Compound & Symmetry & System & Theory & Remark & Result & observed \\
\hline
hcp Ag & P63/mmc & Cu substituting for Ag, 1 in 36 & DFT (r2SCAN) & - & DOS within ~0.4 eV of E$_F$ 0.266 states/eV per atom & - \\
(1 1 0)-oriented cubic SrBa$_2$SeO$_6$ surface & Fm-3m, no. 225 & 11.8-Å-thick slab & mBEEF & doubtful: it includes the strain energy of another functional's geometry & surface energy per unit area 1.10 J/m2 & - \\
monoclinic Al$_2$Sc$_3$YN$_6$ & Cm, no. 8 & - & DFT (r2SCAN) & - & CBM effective mass 0.33 m_e & - \\
monoclinic CuSbS$_2$ & C2/c, no. 15 & - & MS-B86bl & - & DOS within ~0.2 eV of E$_F$ 0.197 states/eV per atom & - \\
NiTaO4 & I41md & neutral O vacancy (next to 2 Ni and 1 Ta), 36-atom cell & DFT (PBEsol) & - & average outward movement of the atoms coordinating the defect site 0.214 angstrom; largest displacement of a host atom 0.404 angstrom & - \\
triclinic Ga$_3$AlS$_2$Se$_4$ & P1, no. 1 & - & DFT (r2SCAN) & - & m$_h$* (harmonic average over directions) 1.151 m_e; VRH shear modulus G 22.86 GPa; VRH-averaged elastic modulus E 55.99 GPa; excess enthalpy over a mechanical mixture of Imm2 Ga$_2$SSe$_2$ and Imm2 Al$_2$SSe$_2$ 1.863 meV/atom; VRH Poisson's ratio 0.224; polycrystalline longitudinal elastic wave velocity v$_l$ 3.908 km s⁻¹ & - \\
ZnTe & F-43m & (110) surface, 8.6 Å film & DFT (r2SCAN) & - & EA 3.13 eV & ZnTe (zincblende, F-43m): electron affinity = 3.53 eV (300 K) \\
monoclinic Pt$_2$TaS$_2$Se$_4$ & Cm, no. 8 & neutral sulfur-on-selenium antisite defect (site 3 of 4), 27-atom supercell, referenced to the pure elements & optB88-vdW & doubtful: it includes the strain energy of another functional's geometry & E$_f$ -0.33 eV & - \\
rhombohedral NiPd$_5$ & R32, no. 155 & - & r2SCAN+rVV10 & - & calculated band gap 0.00 eV & - \\
rhombohedral Cd$_3$BeS$_2$Te$_2$ & R3m, no. 160 & neutral beryllium vacancy, cell size N$_{atoms}$ = 32 & r2SCAN+D3(BJ) & doubtful: the run may have ended in a false, metastable or unconverged electronic or spin state & total spin moment per cell 0.222 μB; largest atomic spin magnetic moment 0.049 μB & - \\
Sr2Au3CuGa4 & C222 & Sn substituting for Ga (site 1 of 3), 1 in 12 & DFT (r2SCAN) & - & DOS within ~0.4 eV of E$_F$ 0.404 states/eV per atom & - \\
hexagonal Ni$_{12}$Hf$_2$P$_7$ & P-6, no. 174 & tungsten replacing hafnium (18-fold site), site fraction 1/4 & DFT (r2SCAN) & - & DOS within ~0.4 eV of E$_F$ 0.420 states/eV per atom & - \\